Formula, Symmetry, Case, Theory, Result, measured
(001)-oriented HfPoS surface, Pnma, -, DFT-r2SCAN, surface energy 0.04 J/m2, -
Cs3YF6, Fm-3m, -, DFT-r2SCAN, magnetic moment per atom 0.00 μ_B/atom, -
MgAl2As2, R-3m, -, DFT-r2SCAN, mass density 3.54 g/cm3; atomization energy per atom 3.40 eV per atom, -
Ba3HfTi2O9, Cm, -, r²SCAN+rVV10, mass density 6.95 g/cm3; formation energy ΔEcp relative to the most competing phases 5 meV/atom; atomization energy per atom 6.82 eV per atom, -
(110)-oriented Ba2Rh surface, Cmcm, -, DFT-PBE, surface energy 0.26 J/m2, -
Cs2ZnH4, P-3m1, -, r²SCAN+rVV10, mass density 3.57 g/cm3; formation energy ΔEcp relative to the most competing phases 51 meV/atom; atomization energy per atom 2.11 eV per atom, -
La2Ni2Cd, Cmmm, -, r²SCAN+rVV10, mass density 7.47 g/cm3; formation energy ΔEcp relative to the most competing phases -6 meV/atom; atomization energy per atom 4.25 eV per atom; DOS at the Fermi level 0.73 per eV per atom, -
Cs3Hg2F7, I4/mmm, -, DFT-r2SCAN, E_form -2.33 eV per atom, -
AgAuTe2, P4/mmm, -, r²SCAN+rVV10, magnetic moment per atom 0.00 μ_B/atom, -
silicon dimer capped by H2N (left) and Cl (right), -, -, "VASP (PBE, half hole)", left-atom Si 2p BE shift 0.59 eV; Si 2p binding energy shift of the right atom 0.83 eV, -
Sc2Os, I4/mmm, -, DFT-PBE, magnetic moment per atom 0.00 μ_B/atom, -
KMg2InCl6, P4/mmm, -, r²SCAN+rVV10, average volume per atom 24.1 Å³ per atom, -
(112)-oriented LaPtSi surface, I4_1md, -, RPBE, nitrogen adsorption energy calculated with the RPBE functional -1.13 eV, -
(01-12)-oriented NaTa3N4 surface, P-3m1, -, DFT-PBE, E_vac − EF 3.76 eV, -
La2ThN3, I4/mmm, -, DFT-PBE, mass density 8.41 g/cm3; formation energy ΔEcp relative to the most competing phases 8 meV/atom; atomization energy per atom 6.50 eV per atom; DOS at the Fermi level 0.28 per eV per atom, -
Ag2ZnSiO4, I-4, -, r²SCAN+rVV10, calculated band gap Eg 0.85 eV, -
"solid solution of 45 mol% CuGaSe2 in CuGaS2, Zn-doped at a level of 10^20.7 cm⁻³, after growth at 950 °C with anion share 1 and Cu share 1", -, -, VASP (PBEsol with hybrid band edges), base-10 logarithm of the hole concentration per cm³ 18.14, -
La3Sb, Pm-3m, (221) surface, DFT-PBE, E_vac − EF 2.67 eV, -
CuHg3Te4, I-42m, -, DFT-PBE, mass density 7.31 g/cm3; formation energy ΔEcp relative to the most competing phases 22 meV/atom; atomization energy per atom 1.84 eV per atom; DOS at the Fermi level 0.41 per eV per atom, -
GaP with 1×10¹⁵ cm⁻³ Be at +0.39% strain, -, -, VASP (r²SCAN), binding energy (BE) 47.2 meV; r.m.s. radius 2.41 nm, -
Mg3ZnGaTaO8, R3m, ion: Mn4+, "r²SCAN+U, scaled to measurement", r2SCAN+U photon energy of the ²E_g → ⁴A_2g line of tetravalent manganese 1.87 eV, -
(001)-oriented HfPd2 surface, I4/mmm, -, RPBE, hydrogen adsorption energy calculated with the RPBE functional -0.17 eV; DFT-RPBE CO adsorption energy -0.78 eV; RPBE-calculated ΔE_ads(H) − ΔE_ads(CO) 0.61 eV, -
KNaPo2, P6_3/mmc, -, DFT-HSE06, calculated band gap Eg 0.45 eV, -
RbAlSi, P4/nmm, -, DFT-r2SCAN, average volume per atom 27.1 Å³ per atom, -
Cu2SnCl4, I422, -, r²SCAN+rVV10, magnetic moment per atom 0.00 μ_B/atom, -
CaSiP2, I-42d, -, DFT-r2SCAN, mass density 2.49 g/cm3; atomization energy per atom 4.18 eV per atom, -
CdO, Fm-3m, -, r²SCAN+rVV10, mass density 8.28 g/cm3; formation energy ΔEcp relative to the most competing phases -347 meV/atom; atomization energy per atom 3.40 eV per atom, "density = 8.2386 g/cm³ (rock salt, 300 K, X-ray density), cohesive energy = 148 kcal/mol (six-coordinate structure)"
perovskite KMgF3, Pm-3m, -, r²SCAN+rVV10, mass density 3.21 g/cm3; formation energy ΔEcp relative to the most competing phases -27 meV/atom; atomization energy per atom 4.70 eV per atom, "density = 3.151 g/cm³ (perovskite, single crystal, 298 K, bulk density)"
1T-SiTe2, P-3m1, -, r²SCAN+D4, E_exf 15.7 meV Å⁻²; E_exf (no vdW term) 4.5 meV Å⁻², -
half-Heusler LaAuPb, -, -, DFT-r2SCAN, E_form -0.88 eV per atom, -
Be3N2, P6_3/mmc, -, r²SCAN+rVV10, E_form -1.23 eV per atom, "formation enthalpy = -571.1 kJ/mol (hexagonal, 298.15 K)"
"lone Sn in HfO2, 5 nm on 4 nm of SiO2", -, -, "VASP (PBEsol, Makov-Payne)", E_binding 0.000 eV; memory window ΔVth 3.50 V; log₁₀(retention time/s) 7.84; log10 of the erase time in seconds -3.66, -